DFT results

formula, system, method, remark, result
Si3H8* dissociation into SiH3SiHSiH3* and H* on Si-terminated NiSi2(111) with 15.6 preadsorbed Ni atoms per nm², supercell area of 1.15 nm², RPBE//rev-vdW-DF2, "an adsorbate has partly split; it may split as it lands; the barrier may be far too high, as the path may not begin at the reactant's lowest pose", activation barrier from the adsorbed reactant 0.45 eV
elementary step Zr(C2H4)Cl3* → ZrCl3* + C2H4* on the Al-terminated D0₂₃-ZrAl3(110) slab, -, rev-vdW-DF2, this method missed its lab check, activation barrier from the adsorbed reactant 1.12 eV
the reaction BH3* → BH2* + H* on Mo(321) precovered with 3.6 N(CH3)2 per nm², 1.11 nm² cell, optB88-vdW//rev-vdW-DF2, the same calculation in rev-vdW-DF2 missed its lab check on clean surfaces' barriers, "activation barrier from the adsorbed reactant 0.02 eV; energy of the transition state less that on the clean surface, both relative to the gas 0.20 eV"
Ni(CH2CHCH2)2* dissociation to Ni(CH2CHCH2)(CH2CHCH)* and H* on the Al/Ni-terminated NiAl(110) surface at a preadsorbed CH3CH(CH2)CH3 coverage of 2.1 nm⁻², supercell area of 0.94 nm², optB88-vdW//rev-vdW-DF2, the same calculation in rev-vdW-DF2 missed its lab check on clean surfaces' barriers, "activation barrier from the adsorbed reactant 0.38 eV; energy of the transition state relative to the gas-phase reactant -0.47 eV; energy of the transition state less that on the clean surface, both relative to the gas -0.25 eV"
reaction Ni(CH2CHCH2)(Cp)* → Ni(CH2CHCH)(Cp)* + H* on Ni-terminated δ-Ni2Si(100) (axes b < a < c) precovered with 5.7 CH3 per nm², supercell area of 1.05 nm², optB88-vdW//rev-vdW-DF2, "the same calculation in rev-vdW-DF2 missed its lab check on clean surfaces' barriers; the layer rearranges into a higher form than its reference, and a lower one may exist", activation barrier from the adsorbed reactant 0.98 eV; energy of the transition state relative to the gas-phase reactant 0.11 eV
the reaction Al(Me-amd)(C2H5)* → Al(C2H5)* + Me-amd* on Al-terminated Ni2Al3(10-11), "Me-amd: N,N'-dimethylacetamidinate", rev-vdW-DF2, this method missed its lab check; DFT didn't follow the whole path, activation barrier from the adsorbed reactant 1.00 eV
Rh(CH2CHCH2)(CO)2* dissociation to Rh(CH2CHCH)(CO)2* and H* on the Al/Rh-terminated RhAl(110) surface at a preadsorbed CH3CH(CH2)CH3 coverage of 2.0 nm⁻², supercell area of 1.01 nm², RPBE//rev-vdW-DF2, "the layer rearranges into a higher form than its reference, and a lower one may exist; the barrier may be too high, as the path starts above the reactants' lowest state", activation barrier from the adsorbed reactant 0.97 eV
"H elimination from adsorbed Ir(hfac)(CO)2, Ir(hfac)(CO)2* → Ir(CF3C(O)CC(CF3)O)(CO)2* + H*, on Ir(111) at an Si precoverage of 7.4 nm⁻²", "1.61 nm² cell, hfac: hexafluoroacetylacetonate", rev-vdW-DF2, this method missed its lab check on clean surfaces' barriers; the surface itself rearranges, "activation barrier from the adsorbed reactant 1.97 eV; energy of the transition state relative to the gas-phase reactant -1.44 eV; energy of the transition state less that on the clean surface, both relative to the gas 0.35 eV"
reaction Co(tmeda)Cl2* → Co(tmeda)Cl* + Cl* on Co/Si-terminated CoSi(100) precovered with 5.1 CH3 per nm², "1.56 nm² cell, tmeda: tetramethylethylenediamine", optB88-vdW//rev-vdW-DF2, "the same calculation in rev-vdW-DF2 missed its lab check on clean surfaces' barriers; the barrier may be too high, as the path starts above the reactants' lowest state", activation barrier from the adsorbed reactant 0.81 eV; energy of the transition state relative to the gas-phase reactant -1.37 eV
reaction Ru(EtCp)(dmpd)* → Ru(dmpd)* + (EtCp)* on Ru(10-15) precovered with 1.2 (EtCp) per nm², "1.69 nm² cell, dmpd: 2,4-dimethylpentadienyl", r²SCAN+rVV10//rev-vdW-DF2, "the same calculation in rev-vdW-DF2 missed its lab check on clean surfaces' barriers; the barrier may be far too high, as the path may not begin at the reactant's lowest pose; the saddle is mainly another motion than the bond's breaking", activation barrier from the adsorbed reactant 1.19 eV; energy of the transition state relative to the gas-phase reactant -3.07 eV
"Me-amd loss from adsorbed Al(Me-amd)(CH3) on Co(0001), giving adsorbed Al(CH3) and adsorbed Me-amd", "Me-amd: N,N'-dimethylacetamidinate", r²SCAN+rVV10//rev-vdW-DF2, the same calculation in rev-vdW-DF2 missed its lab check, activation barrier from the adsorbed reactant 0.49 eV
reaction Ti(CH3)Cl3* → Ti(CH3)Cl2* + Cl* on Al-terminated γ-TiAl(110) precovered with 8.8 Cl per nm², supercell area of 1.37 nm², r²SCAN+rVV10//rev-vdW-DF2, "the same calculation in rev-vdW-DF2 missed its lab check on clean surfaces' barriers; the surface itself rearranges; the layer rearranges into a lower form than its reference; an adsorbed state may be short-lived; counts from the reactant's rearranged layer; the top may be too high, as its layer is in a higher form than the reactant's; the search may have missed a lower arrangement of the layer; may include a further rebuilding of the surface; the layer is metastable; only an estimate, as no saddle converged; the slab's lower magnetic state isn't used", activation barrier from the adsorbed reactant 2.68 eV
dissociation of adsorbed SiHCl3 into SiCl3* and H* on the Ru/Si-terminated (110) surface of CsCl-type RuSi at an O precoverage of 12.3 nm⁻², supercell area of 0.97 nm², RPBE//rev-vdW-DF2, "the surface itself rearranges; the layer rearranges into a lower form than its reference; the layer has a lower arrangement that the search missed; the barrier may be too high, as the path starts above the reactants' lowest state; counts from the reactant's rearranged layer; the top may be too high, as its layer is in a higher form than the reactant's; the search may have missed a lower arrangement of the layer; may include a further rebuilding of the surface; the reactant is unbound in this method, so this means little", activation barrier from the adsorbed reactant 2.22 eV
the reaction SiFCH3* → SiCH3* + F* on Co/Si-terminated CoSi2(110), -, RPBE//rev-vdW-DF2, -, activation barrier from the adsorbed reactant 0.64 eV
reaction Ru(tmm)(CO)3* → Ru(tmm)(CO)2* + CO* on Al-terminated RuAl(100) precovered with 16.1 H per nm², "1.61 nm² cell, tmm: trimethylenemethane", RPBE//rev-vdW-DF2, -, "activation barrier from the adsorbed reactant 0.50 eV; energy of the transition state relative to the gas-phase reactant 0.16 eV; energy of the transition state less that on the clean surface, both relative to the gas -0.34 eV"
reaction C2H2* → 2 CH* on Si/Ti-terminated C54-TiSi2(131) (axes a < b < c), -, r²SCAN+rVV10//rev-vdW-DF2, the same calculation in rev-vdW-DF2 missed its lab check, activation barrier from the adsorbed reactant 1.14 eV; energy of the transition state relative to the gas-phase reactant -1.97 eV